Simulation summary

Sc5Si6 (space group P2/m), Sc-site Mg (site 2 of 3), 1 out of 20 by PBEsol -> DOS near E_F (about ±0.4 eV) 0.441 states/eV per atom
ScCuGa2 (space group Cmcm) by MS0 -> DOS near E_F (about ±0.4 eV) 0.381 states/eV per atom
Ti2IrRhNi2Al2 (space group P-4m2), Ti-site Nb, 1 out of 8 by PBEsol -> DOS near E_F (about ±0.4 eV) 0.826 states/eV per atom
MoPt4 (space group C2/m), Pt-site Ni, 1 out of 24 by PBEsol -> DOS near E_F (about ±0.4 eV) 0.917 states/eV per atom
LiRuO3 (space group C2/m) by WC -> DOS near E_F (about ±0.4 eV) 0.459 states/eV per atom
Ba2CuGa3Al4 (space group P-4m2), neutral vacant Ga site (4-fold site), 30 atoms per supercell by r2SCAN+rVV10 -> DOS near E_F (about ±0.4 eV) 0.374 states/eV per atom
MoVS3Te (space group P3m1) by SOGGA -> DOS near E_F (about ±0.4 eV) 0.361 states/eV per atom, spin polarization P close to the Fermi level -28.43 %, max. atomic spin moment m_s 0.792 μ_B
YMn7O12 (space group Im-3) by r2SCAN (remark: not the ground state) -> DOS near E_F (about ±0.4 eV) 0.172 states/eV per atom, spin polarization P close to the Fermi level 96.85 %, max. atomic spin moment m_s 3.930 μ_B
Fe3Co2Ni5 (space group P3m1), Co-site Zn (next to 6 Co and 6 Ni), doped with 25% zinc by PBEsol -> DOS near E_F (about ±0.4 eV) 1.279 states/eV per atom, spin polarization P close to the Fermi level -26.44 %, total spin magnetic moment of the cell 24.13 μ_B, max. atomic spin moment m_s 2.389 μ_B
TiRuRhIn (space group F-43m) by r2SCAN+rVV10 -> DOS near E_F (about ±0.4 eV) 0.227 states/eV per atom
HfTaSSe3 (space group P3m1), S-site Br, 1 out of 4 by rVV10 (remark: doubtful: the average over energy may be far from the value at the Fermi level itself, and can even change the other way) -> DOS near E_F (about ±0.4 eV) 0.337 states/eV per atom
CuAl7 (space group P4/mmm), neutral Cu on the Al site (site 3 of 4), 32 atoms per supercell by HISS -> DOS near E_F (about ±0.4 eV) 0.308 states/eV per atom
LaGe (space group Pnma) by r2SCAN+SOC -> DOS near E_F (about ±0.4 eV) 0.737 states/eV per atom
Ag2ClF2 (space group Fddd), Te substituting for Cl, 1 in 6 by HSE06 (remark: doubtful: the cells may differ in a second way, such as a distortion that only some of them made, so their differences needn't come from the stated change) -> DOS near E_F (about ±0.4 eV) 0.271 states/eV per atom
Ga6Al2N7P (space group P3m1) by PBEsol -> DOS near E_F (about ±0.4 eV) 0.058 states/eV per atom
Fe2Pt5Ni3 (space group P4/mmm), Cu substituting for Ni (site 1 of 2), 8.33% Cu by PBEsol -> DOS near E_F (about ±0.4 eV) 1.244 states/eV per atom, spin polarization P close to the Fermi level -25.19 %, total spin magnetic moment of the cell 36.33 μ_B, max. atomic spin moment m_s 2.912 μ_B